Simulation summary

Formula & Space group & Case & Theory & Result \\
\hline
ZrHf$_{2}$SeTe$_{5}$ & P3m1, no. 156 & at 4 GPa & r²SCAN+rVV10 & mean density of states in a window of roughly ±0.2 eV centred on E$_{F}$ 0.233 states/eV per atom \\
In3Al3N2As4 & P3m1 & - & r²SCAN & mean density of states in a window of roughly ±0.4 eV centred on E$_{F}$ 0.054 states/eV per atom \\
rock-salt InN & Fm-3m & -1.6% biaxial strain in the (110) plane & r²SCAN & wavenumber of the lowest-lying optical phonon at the Brillouin zone centre (negative if imaginary) 286.4 cm^-1 \\
TlMgRbF$_{4}$ & I4mm, no. 107 & -1.2% biaxial strain in the (001) plane & r²SCAN+D4 & static ε$_{r}$ 12.2 \\
Cd7HgS8 & P3m1 & - & r²SCAN & V/N 25.5 Å3/atom \\
Sc2SiGeTe6 & R3 & - & MACE-MPA-0+D3(BJ) (machine-learned potential) & bulk modulus B 29 GPa \\
MgHgTe2 & Cm & - & HSE & Te–neighbour distance averaged over the 4 closest atoms 2.820 angstrom \\
Ni$_{2}$LaCaAs$_{2}$ & P-3m1, no. 164 & - & SevenNet-0 (machine-learned potential) & Hill-averaged shear modulus G$_{H}$ 25.32 GPa; Hill-averaged Young's modulus 68.36 GPa; elastic modulus C$_{11}$ 134.5 GPa; elastic modulus C$_{12}$ 88.85 GPa; elastic modulus C$_{13}$ 47.08 GPa; elastic modulus C$_{33}$ 87.11 GPa \\